Calculated properties

MnAlSi in P4/nmm was studied in DFT-r2SCAN, where its unit cell dimension a equals 3.781 Å and its c-axis lattice parameter equals 5.846 Å. Within DFT-HSE06, the (100) surface of Sr2Fe2OSe2F2 in I4/mmm (4.0 Å slab) is found to have an electron affinity χ of 3.28 eV. Within DFT-HSE06, SrLa2HfO6 in R3 is found to have a calculated largest energy gap near the Fermi level of 5.709 eV and a calculated occupied-unoccupied gap of 5.709 eV. Cd4ZnS5 in I-4 was studied in DFT-r2SCAN, where its average volume per atom equals 24.1 Å³ per atom. A neutral indium-on-phosphorus antisite (next to 3 Al and 1 In) in InAl3P2Sb2 in P3m1 (supercell size: 32 atoms, reference: pure elements) was studied in DFT-r2SCAN (remark: doubtful), where its defect formation enthalpy ΔH_f equals 2.82 eV. Within DFT-PBEsol, FePd4Co2Pt2 in C2/m is found to have an average volume per atom of 13.6 Å³ per atom. Within optB88-vdW, TiMo2NbTe7Se in Pm is found to have a density of states N(E) averaged over approximately E_F ± 0.4 eV of 0.668 states/eV per atom. yttrium fluoroselenide in P4/nmm was studied in DFT-PBEsol (remark: without LO-TO splitting), where its maximum zone-center phonon frequency (no LO-TO splitting) equals 307 1/cm. Within r2SCAN+SOC, the (101) surface of SrScAs in P4/nmm (11.6 Å slab) (remark: doubtful: it includes the strain energy of another functional's geometry) is found to have a surface energy per unit area of 0.74 J/m2. Ca3Mg2Ga4 in C2/m was studied in DFT (LDA), where its density of states N(E) averaged over approximately E_F ± 0.2 eV equals 0.472 states/eV per atom. The (001) surface of TiVSi4 in C2/m (14.2 Å film) was studied in DFT-r2SCAN, where its density of states N(E) averaged over approximately E_F ± 0.2 eV equals 0.395 states/eV per atom. Within DFT-r2SCAN, the (110) surface of ScZr4Co5 in P4/mmm (8.9 Å slab) is found to have a mean nearest-neighbour (NN) spacing of 2.641 Å, a slab thickness between the outermost nuclei of 6.924 Å and a closest atom–atom distance of 2.546 Å. Within DFT-PBEsol, Ga2Al3As4Sb in Imm2 is found to have a ΔH_f of -0.31 eV/atom. Within EAM (force field), the (110) surface of MoFe4 in I4/m (18.0 Å slab) is found to have a surface energy per unit area of 1.76 J/m2. Cd substituting for Al (5-fold site) in La2AuZn4Al3 in P-4m2 (1 in 12) was studied in HSE12s, where its density of states N(E) averaged over approximately E_F ± 0.4 eV equals 0.419 states/eV per atom. MgSn4Te5 in I4/m was studied in DFT-PBEsol, where its average volume per atom equals 30.2 Å³ per atom. A neutral missing scandium atom (site 3 of 3) in Sc3HfSn2C2 in P3m1 (periodic cell with 32 atoms) was studied in r2SCAN+SOC, where its density of states N(E) averaged over approximately E_F ± 0.4 eV equals 0.351 states/eV per atom. Within r2SCAN+SOC, the (100) surface of Sc2HfGe2 in P4/mbm (3.6 Å slab) is found to have a work function Φ of 3.53 eV. The neutral lanthanum self-interstitial in La2Pd6BSn in C2/m (periodic cell with 30 atoms) was studied in DFT-HSE06, where its density of states N(E) averaged over approximately E_F ± 0.4 eV equals 0.335 states/eV per atom. Within PBEsol+DMFT, YCo2Si2 in I4/mmm is found to have a maximum long-time d-shell magnetic moment in the paramagnetic phase of 0.143 μ_B and a maximum instantaneous local moment of a d shell of 1.374 μ_B. Within DFT-r2SCAN, the (010) surface of Ca2FeReO6 in P2_1/c (8.3 Å slab) (remark: doubtful: it includes the strain energy of another functional's geometry) is found to have a surface energy per unit area of 1.38 J/m2. Within optB88-vdW, RbSnTe2S in P-1 (remark: doubtful) is found to have a hole effective mass m_h* harmonically averaged over directions of 0.496 m₀. Within r2SCAN+SOC, arsenic at the germanium position (site 1 of 3) in Si8C5Ge3 in Cm (1 in every 6 substituted) is found to have a density of states N(E) averaged over approximately E_F ± 0.4 eV of 0.120 states/eV per atom. Within MACE-MPA-0 (machine-learned potential), CoNiSi in Pnma is found to have a G_VRH of 85.78 GPa, an E_VRH of 226.6 GPa, a ν_H of 0.321, a polycrystalline longitudinal elastic wave velocity v_l of 6.563 km s⁻¹, a transverse acoustic velocity v_T in polycrystalline form of 3.370 km s⁻¹ and a θ_D^el of 510.3 K.